ωB97M-V/C-PCM//B3LYP-D4 run on aqueous cleavage of the Zn-O bond of Zn(OH)(H2O)2-OIn(OH)2(H2O) (a cluster model of an oxide of In, Ga, Zn or Sn, such as IGZO or ITO) by acid hydrolysis with H3O⁺, reactants plus 3 explicit H2O, etchant conc. 1 M, hydrolysis route (remark: this method missed its lab check; the metal has fewer neighbors than in many solids, so may react far more easily than its film; the metal may hold too few waters; ωB97M-V's barriers on metals are below measured ones; forms with a further bridge, which can be much lower, were left out) finished: Gibbs energy of activation at 25 °C taken as the largest increase from the reactants or any preceding minimum = 23.9 kJ mol⁻¹, log10 of the per-bond transition state theory rate in s⁻¹ at 25 °C in 1 M etchant = 8.6
r²SCAN run on Zn2SnO4 (P4122) with Ce on 3.12% of the Zn sites (7.7×10²⁰ cm⁻³), periodic array of neutral dopants, site beside 4 O, at the undoped r2SCAN lattice, no spin-orbit coupling (remark: not checked against measurements; the relaxation didn't fully converge) finished: mean energy of the lowest minority-spin Ce f level in the conduction band (above the valence band edge) = 4.65 eV, bottom of the lowest minority-spin Ce f level in the conduction band (above the valence band edge) = 4.41 eV, top of the lowest minority-spin Ce f level in the conduction band (above the valence band edge) = 4.88 eV, filling of the lowest minority-spin Ce f level in the conduction band = 0.0 %, share on Ce of the lowest minority-spin Ce f level in the conduction band = 83 %
harmonic transition-state theory on RPBE//rev-vdW-DF2 run on reaction Ti(CH3)2Cp2* → Ti(cyclo[CCHCHCHCH])(CH3)2(Cp)* + H* on Si-terminated C54-TiSi2(111) precovered with 5.5 I per nm², periodic surface cell of 1.82 square nanometres (remark: the surface itself rearranges; the layer rearranges into a higher form than its reference, and a lower one may exist; may be too fast, as any rise to the separated fragments isn't counted) finished: log10 of the unblocked reaction probability per gas-surface encounter at 300 °C (no blocking by the layer) = -33.8
HSE06 on r2SCAN+rVV10 geometries run on (Li, Hf) co-doped layered hexagonal AlN with 2.08% Li and 4.17% Hf on the cation sites, layers held flat, relaxed lattice parameters and positions (zero stress), one Al45Hf2LiN48 SQS, no configurational averaging (remark: not checked against measurements) finished: total energy difference with respect to the wurtzite phase = 173.6 meV per formula unit
rev-vdW-DF2 on r2SCAN+rVV10 geometries run on a-HfAl2O5, one Kr atom, lowest-energy interstitial site of one cell, centre 0.72 Å from the nearest pristine host atom, shortest contact with the host Kr···O 2.63 Å (remark: not checked against measurements; a learned potential made the glass; bonds of the glass change; counted from a lower form of the glass) finished: binding energy of the dissolved species in the host (free gas as zero, negative if bound) = 2.68 eV
HISS run on diamond cubic Si [Fd-3m], Pt on Si's site next to interstitial Li, net spin 0 μB at charge +1 and 1 μB at charge 0 (remark: the spin is unsure; such values missed their lab check) finished: E_rel (q = +1, from the q = 0 geometry) = 0.12 eV, Huang-Rhys parameter for charge state +1, from the relaxed geometry of charge state 0 = 5.8, effective mode energy in charge state +1, one-dimensional +1/0 configuration coordinate = 20 meV, E_rel (q = 0, from the q = +1 geometry) = 0.11 eV, Huang-Rhys parameter for charge state 0, from the relaxed geometry of charge state +1 = 5.7, effective mode energy in charge state 0, one-dimensional +1/0 configuration coordinate = 20 meV
G0W0@ωB97X-D3(BJ)//ωB97X-D3(BJ) run on gaseous TiCpF2, name: (cyclopentadienyl)difluorotitanium (remark: not checked against measurements) finished: binding energy of occupied level 1, counted from the highest, with levels of like energy grouped = 8.1 eV, binding energy of occupied level 2, counted from the highest, with levels of like energy grouped = 9.7 eV, binding energy of occupied level 3, counted from the highest, with levels of like energy grouped = 9.9 eV, binding energy of occupied level 4, counted from the highest, with levels of like energy grouped = 13.8 eV, binding energy of occupied level 5, counted from the highest, with levels of like energy grouped = 13.8 eV, binding energy of occupied level 6, counted from the highest, with levels of like energy grouped = 13.8 eV
rev-vdW-DF2//r2SCAN+rVV10 run on pristine GaAs(001) c(4×4)β, reaction GeH4(g) → GeH3* + H* (dissociative adsorption) at the two atoms of one dimer (bare As and bare As), mid-block dimer, 1.28 nm² periodic cell (remark: r2SCAN+rVV10 missed its lab check on barriers; other bonds change too) finished: reverse barrier = 0.77 eV
RPBE at r2SCAN's lattice run on ZrHfO4 [Pc, #7], La–C complex (La_Zr–C_O), polar orthorhombic phase, alternating Hf and Zr (001) planes, +1 charge state, 4-fold coordinated O site, C1 symmetry (remark: the structure may be metastable in r2SCAN) finished: ⟨d(C–O)⟩ over 2 O neighbors of the defect C = 1.512 Å
HSE06 on r2SCAN geometries run on amorphous ternary oxide containing indium and gallium in a mole ratio of 1 to 5, O atom (bonded to 3 Ga at 1.84 to 1.89 Å) (the lower in coupling of 2 such), defect-free quenched configuration #8 (remark: such values missed their lab check; a learned potential made the glass) finished: ¹⁷O quadrupolar coupling constant C_Q = 4.68 MHz
r2SCAN+rVV10 on r2SCAN geometries run on Mo [Im-3m, #229], cleavage fracture on a (100) plane decorated with Ga_Mo substitutional defects, gallium sheet concentration 2.52/nm², equivalent to 1 in every 4 primitive planar cells, neutral supercell, split at an interlayer distance of 1.58 Å (remark: not checked against measurements; r2SCAN probably overstates the clean faces' magnetism) finished: change in unrelaxed cleavage energy per Ga atom with respect to the pristine crystal = -2.11 eV, critical stress σc for rigid cleavage, estimated at the r²SCAN peak-stress opening = 41.1 GPa, relative change in peak traction compared with the pure crystal, estimated at the r2SCAN peak opening = -7.7 %
r2SCAN+rVV10 run on slab model of the monoclinic Hf0.5Zr0.5O2 (001) surface (P21/c, free-standing, 6 cation layers), Hf and Zr alternating by plane, 2×1 in-plane cell, bare surfaces, substitutional Sr on Hf (1) and O vacancies (1) per 53 Å² cell, dopants in the outermost cation layer at the face with the lower undoped vacuum level (remark: not checked against measurements; includes a lasting rearrangement of the host) finished: effective coordination number averaged over Sr sites = 4.4, mean strontium bond length ⟨d⟩ = 2.462 Å, average Bader effective charge of Sr = 1.64 e, min. V_O–Sr spacing = 2.73 Å, average change in the vectors between bonded atoms far from any dopant = 0.02 Å
PBEsol ΔSCF on r2SCAN+rVV10 geometries run on bare Ti(0001) slab, C atom (in C2H5O; bonded to 3 H and C) of reacted EtOH (split into C2H5O (on Ti) and H (on Ti)), at a coverage of 0.84/nm² (remark: not checked against measurements; other products may be lower) finished: core-level C 1s binding-energy shift (relative to C bonded to 3 H and C in gaseous EtOH, after adding the adsorbate-free surface's work function) = -1.12 eV
r2SCAN ΔSCF run on AlN, O–Be complex (O_N–Be_Al), charge 0, atom: O with 3 Al at 1.84 to 1.86 Å, part of the defect (remark: such values missed their lab check) finished: O 1s core-level binding energy shift relative to substitutional O on the N site in charge state +1 = -1.47 eV, initial-state contribution to the O 1s core-level shift relative to substitutional O on the N site in charge state +1 = -1.60 eV, core-hole screening contribution to the O 1s binding-energy shift with respect to substitutional O_N with charge +1 = 0.13 eV
RPBE//rev-vdW-DF2 run on elementary step WBr5* → WBr4* + Br* on the Si termination of tetragonal WSi2(112) at 6.4 nm⁻² Cl precoverage, periodic surface cell of 1.24 square nanometres (remark: the layer has a lower arrangement that the search missed; the surface itself rearranges; the layer rearranges into a higher form than its reference, and a lower one may exist; may include a further rebuilding of the surface; any barrier to entering the layer is left out) finished: transition-state energy referenced to the vapor-phase reactant = 0.98 eV
ωB97M-V/SMD//B3LYP-D4 run on the aqueous cleavage of the Si-O bond of SiF3-OTi(OH)3 (a cluster model of a silicate of Ti) by acid hydrolysis with H3O⁺, 3 further explicit waters, etchant at 1 mol/L, associative path (remark: this method missed its lab check; the metal has fewer neighbors than in many solids, so may react far more easily than its film; the metal may hold too few waters; forms with a further bridge, which can be much lower, were left out) finished: Gibbs energy of activation at 25 °C taken as the largest increase from the reactants or any preceding minimum = 36.8 kJ mol⁻¹, log10 of the per-bond transition state theory rate in s⁻¹ at 25 °C in 1 M etchant = 6.3